Relaxed structures from a DFT study of these cases:
- In in place of one Ti atom in the top plane of the Si/Ti-terminated C54-TiSi2(131) surface; axes a < b < c
- In in place of one Ti atom 0.6 Å below the Si/Ti-terminated C54-TiSi2(131) surface; axes a < b < c
- In in place of one Ti atom 2.8 Å below the Si/Ti-terminated C54-TiSi2(131) surface; axes a < b < c
- In in place of one Ti atom 4.6 Å below the Si/Ti-terminated C54-TiSi2(131) surface; axes a < b < c

They can include metastable forms, forms that only their symmetry keeps from distorting, and reference structures, such as a clean host or a free molecule. Many lattices were held, and may come from another functional. Learned potentials proposed many of the starting structures, and made any amorphous part.

A slab (1 In, 40 Si and 19 Ti atoms), relaxed in rev-vdW-DF2 with the first 18 atoms held:
60
Lattice="8.3057 0 0 -4.139 8.8658 0 0 0 23.3" pbc="T T F"
Si -1.577 3.965 5.5
Si 1.216 3.954 5.54
Ti 3.972 3.96 5.52
Ti -2.25 8.393 5.52
Si 0.507 8.398 5.5
Si 3.299 8.387 5.54
Si 0.493 1.588 6.075
Si 3.285 1.577 6.115
Ti 6.042 1.582 6.095
Ti -0.18 6.015 6.095
Si 2.576 6.021 6.075
Si 5.368 6.01 6.115
Ti -0.194 3.316 7.821
Si 2.562 3.321 7.801
Si 5.355 3.31 7.841
Si -0.868 7.743 7.841
Ti 1.889 7.749 7.821
Si 4.646 7.754 7.801
Si 4.606 0.956 8.321
Si -1.611 5.388 8.32
Ti 1.865 0.938 8.364
Si 7.422 0.933 8.38
Si 1.196 5.363 8.383
Ti 3.95 5.373 8.373
Si 1.179 2.66 10.128
Ti 3.954 2.679 10.108
Si 6.714 2.665 10.08
Ti -2.272 7.104 10.101
Si 0.485 7.098 10.091
Si 3.256 7.088 10.138
Si 0.45 0.292 10.655
Si 3.261 0.296 10.693
Ti 6.01 0.29 10.687
Ti -0.203 4.728 10.7
Si 2.542 4.73 10.681
Si 5.346 4.729 10.683
Ti -0.2 2.01 12.425
Si 2.541 2.035 12.38
Si 5.345 2.012 12.422
Si 4.631 6.456 12.385
Si -0.879 6.449 12.46
Ti 1.855 6.446 12.451
Ti -2.312 8.532 12.931
Si 0.394 8.541 12.903
Si -1.616 4.073 12.97
Ti 3.948 4.073 12.955
Si 3.301 8.501 13.027
Si 1.213 4.049 13.087
Si 6.593 1.573 14.551
Si 0.308 5.88 14.613
Si 1.225 1.407 14.749
Ti 3.939 1.431 14.682
Si 3.377 5.802 14.708
Ti -2.27 5.864 14.655
Ti -0.229 3.462 15.272
Si 2.523 3.538 15.288
Si 5.248 3.572 15.326
Si -3.671 7.94 15.262
Si -1.222 8.077 15.371
In 1.771 8.031 15.918

A slab (1 In, 40 Si and 19 Ti atoms), relaxed in rev-vdW-DF2 with the first 18 atoms held:
60
Lattice="8.3057 0 0 -4.139 8.8658 0 0 0 23.3" pbc="T T F"
Si -1.577 3.965 5.5
Si 1.216 3.954 5.54
Ti 3.972 3.96 5.52
Ti -2.25 8.393 5.52
Si 0.507 8.398 5.5
Si 3.299 8.387 5.54
Si 0.493 1.588 6.075
Si 3.285 1.577 6.115
Ti 6.042 1.582 6.095
Ti -0.18 6.015 6.095
Si 2.576 6.021 6.075
Si 5.368 6.01 6.115
Ti -0.194 3.316 7.821
Si 2.562 3.321 7.801
Si 5.355 3.31 7.841
Si -0.868 7.743 7.841
Ti 1.889 7.749 7.821
Si 4.646 7.754 7.801
Si 4.607 0.96 8.307
Si -1.611 5.393 8.331
Ti 1.862 0.94 8.365
Si 7.427 0.929 8.376
Si 1.201 5.364 8.377
Ti 3.948 5.375 8.367
Si 1.198 2.656 10.136
Ti 3.959 2.669 10.103
Si 6.712 2.662 10.085
Ti -2.298 7.104 10.114
Si 0.478 7.094 10.066
Si 3.279 7.103 10.145
Ti 6 0.286 10.649
Si 0.457 0.314 10.668
Si 3.246 0.295 10.656
Ti -0.202 4.715 10.712
Si 2.572 4.739 10.653
Si 5.363 4.713 10.729
Si -0.885 6.513 12.316
Si 4.563 6.47 12.339
Si 2.6 2.036 12.382
Si 5.386 2.024 12.39
Ti 1.834 6.481 12.403
Ti -0.199 2.012 12.462
Si 1.225 4.03 12.904
Si 0.466 8.556 12.924
Si -1.635 4.101 13.014
Ti -2.298 8.534 13.006
Ti 3.963 4.079 13.104
Si 3.297 8.464 13.098
Si -0.015 5.978 14.529
Si 6.588 1.441 14.635
Ti 4.013 1.463 14.629
Si 1.337 1.514 14.675
Si 2.252 5.281 14.797
Ti -0.141 3.536 15.219
Si 5.575 3.627 15.217
In 5.121 6.321 15.246
Ti 1.753 7.836 15.174
Si -0.901 8.065 15.371
Si 4.097 8.788 15.739
Si 2.556 3.156 15.887

A slab (1 In, 40 Si and 19 Ti atoms), relaxed in rev-vdW-DF2 with the first 18 atoms held:
60
Lattice="8.3057 0 0 -4.139 8.8658 0 0 0 23.3" pbc="T T F"
Si -1.577 3.965 5.5
Si 1.216 3.954 5.54
Ti 3.972 3.96 5.52
Ti -2.25 8.393 5.52
Si 0.507 8.398 5.5
Si 3.299 8.387 5.54
Si 0.493 1.588 6.075
Si 3.285 1.577 6.115
Ti 6.042 1.582 6.095
Ti -0.18 6.015 6.095
Si 2.576 6.021 6.075
Si 5.368 6.01 6.115
Ti -0.194 3.316 7.821
Si 2.562 3.321 7.801
Si 5.355 3.31 7.841
Si -0.868 7.743 7.841
Ti 1.889 7.749 7.821
Si 4.646 7.754 7.801
Si 4.604 0.961 8.313
Si -1.61 5.389 8.323
Ti 1.861 0.941 8.364
Si 7.421 0.931 8.375
Si 1.199 5.363 8.383
Ti 3.951 5.373 8.369
Si 1.194 2.661 10.137
Ti 3.96 2.674 10.111
Si 6.708 2.667 10.094
Ti -2.285 7.107 10.097
Si 0.477 7.101 10.077
Si 3.276 7.093 10.14
Si 0.468 0.302 10.665
Si 3.242 0.303 10.673
Ti 6.004 0.296 10.676
Ti -0.209 4.727 10.718
Si 2.564 4.731 10.673
Si 5.356 4.722 10.712
Si 4.582 6.472 12.319
Ti -0.212 2.031 12.404
Si 2.566 2.045 12.369
Si 5.353 2.031 12.438
Si -0.866 6.519 12.357
Ti 1.842 6.473 12.397
Si -1.613 4.101 12.922
Ti -2.313 8.539 13.046
Si 0.461 8.544 12.958
Si 1.232 4.047 13.055
Ti 3.954 4.088 13.085
Si 3.32 8.462 13.051
Si 6.648 1.451 14.563
Si 1.229 1.536 14.666
Ti 3.942 1.461 14.664
Si 3.012 5.831 14.718
Si 0.434 5.879 14.651
In -2.48 5.708 15.168
Ti 1.777 7.923 15.231
Ti -0.293 3.512 15.269
Si -0.815 7.987 15.254
Si 2.475 3.479 15.4
Si 4.285 8.301 15.391
Si 5.562 2.942 16.019

A slab (1 In, 40 Si and 19 Ti atoms), relaxed in rev-vdW-DF2 with the first 18 atoms held:
60
Lattice="8.3057 0 0 -4.139 8.8658 0 0 0 23.3" pbc="T T F"
Si -1.577 3.965 5.5
Si 1.216 3.954 5.54
Ti 3.972 3.96 5.52
Ti -2.25 8.393 5.52
Si 0.507 8.398 5.5
Si 3.299 8.387 5.54
Si 0.493 1.588 6.075
Si 3.285 1.577 6.115
Ti 6.042 1.582 6.095
Ti -0.18 6.015 6.095
Si 2.576 6.021 6.075
Si 5.368 6.01 6.115
Ti -0.194 3.316 7.821
Si 2.562 3.321 7.801
Si 5.355 3.31 7.841
Si -0.868 7.743 7.841
Ti 1.889 7.749 7.821
Si 4.646 7.754 7.801
Si 4.605 0.96 8.318
Si -1.611 5.382 8.324
Ti 1.861 0.938 8.355
Si 7.417 0.935 8.38
Si 1.209 5.359 8.382
Ti 3.952 5.379 8.394
Si 0.415 7.143 9.96
Si 3.325 7.17 10.046
Ti 3.976 2.644 10.144
Si 6.729 2.675 10.104
Ti -2.277 7.1 10.112
Si 1.188 2.629 10.154
Si 2.55 4.665 10.505
Si 0.475 0.298 10.712
Si 3.264 0.276 10.714
Ti 5.999 0.309 10.712
Ti -0.176 4.729 10.714
Si 5.35 4.721 10.696
Si 2.53 2.047 12.375
Ti -0.221 2.052 12.436
Si -0.987 6.436 12.447
Si 4.768 6.44 12.427
Si 5.354 2.056 12.494
In 1.892 6.408 12.513
Si 0.374 8.618 12.948
Si -1.592 4.105 13.031
Ti 3.9 4.122 13.019
Ti -2.273 8.518 13.048
Si 1.242 3.902 13.335
Si 3.443 8.593 13.256
Ti 3.921 1.44 14.691
Si 6.555 1.481 14.709
Ti -2.231 5.828 14.742
Si 1.19 1.443 14.781
Si 3.473 5.726 15.093
Si -0.789 7.9 15.243
Ti 1.896 7.87 15.235
Ti -0.306 3.468 15.327
Si 5.191 3.574 15.333
Si 0.366 5.84 15.376
Si 4.584 7.867 15.358
Si 2.509 3.522 15.455

A slab (1 In, 40 Si and 19 Ti atoms), relaxed in rev-vdW-DF2 with the first 18 atoms held:
60
Lattice="8.3057 0 0 -4.139 8.8658 0 0 0 23.3" pbc="T T F"
Si -1.577 3.965 5.5
Si 1.216 3.954 5.54
Ti 3.972 3.96 5.52
Ti -2.25 8.393 5.52
Si 0.507 8.398 5.5
Si 3.299 8.387 5.54
Si 0.493 1.588 6.075
Si 3.285 1.577 6.115
Ti 6.042 1.582 6.095
Ti -0.18 6.015 6.095
Si 2.576 6.021 6.075
Si 5.368 6.01 6.115
Ti -0.194 3.316 7.821
Si 2.562 3.321 7.801
Si 5.355 3.31 7.841
Si -0.868 7.743 7.841
Ti 1.889 7.749 7.821
Si 4.646 7.754 7.801
Si 7.495 0.931 8.219
Si 4.535 0.987 8.183
Si -1.617 5.397 8.328
Ti 1.865 0.944 8.402
Si 1.227 5.349 8.39
Ti 3.959 5.363 8.381
Si 6.697 2.844 9.966
Si 0.401 7.049 9.998
Si 1.176 2.692 10.135
Ti 3.993 2.683 10.11
Ti -2.25 7.154 10.123
Si 3.4 6.992 10.212
Si 3.159 0.361 10.741
Ti -0.184 4.746 10.745
Si 2.541 4.731 10.691
In 6.045 0.328 10.777
Si 0.615 0.364 10.756
Si 5.356 4.772 10.762
Si 4.654 6.552 12.436
Ti -0.203 2.065 12.528
Si 2.582 2.091 12.465
Si -0.86 6.483 12.476
Ti 1.934 6.498 12.485
Si 5.369 2.148 12.684
Si -1.614 4.164 12.98
Ti 3.927 4.184 12.992
Si 1.215 4.118 13.103
Ti -2.242 8.583 13.07
Si 0.416 8.43 13.207
Si 3.433 8.493 13.372
Ti 3.944 1.44 14.699
Ti -2.228 5.879 14.731
Si 1.244 1.45 14.846
Si 6.588 1.464 14.761
Si 0.406 5.924 14.756
Si 3.371 5.888 14.821
Ti -0.261 3.497 15.256
Si 2.537 3.56 15.293
Si 5.233 3.575 15.309
Ti 1.864 7.903 15.368
Si -0.915 7.993 15.411
Si -3.66 7.944 15.47
